Computed values

## bare (100)-oriented silicon surface with asymmetric dimers in a primitive (2×2) pattern, Si atom (bonded to 2 Cl, and to 2 Si of the surface) of intact adsorbed SiCl2, surface coverage 0.85 nm⁻²
r2SCAN ΔSCF on r2SCAN+rVV10 geometries results
remark: its lab check passed, but had no case like this; at best metastable, as a reacted form is lower
core-level Si 2p3/2 binding energy (from the vacuum level of the adsorbate-free surface, calibrated to one measured line): 106.10 eV
core-level Si 2p3/2 binding-energy shift (relative to the substrate's own line): 1.86 eV
initial-state part of the Si 2p3/2 shift (relative to the substrate's own line): 1.56 eV
final-state (screening) part of the Si 2p3/2 shift (relative to the substrate's own line): 0.30 eV